DFT results

We ran DFT-HSE06 on SrCaZnP<sub>2</sub>(010) surface in Cmc2<sub>1</sub> (8.0 Å thick film) and found that its calculated band gap is 1.1 eV.

When In<sub>2</sub>Ga<sub>3</sub>P<sub>4</sub>As in Cm is calculated with HISS+SOC, the calculated band gap is 2.0 eV.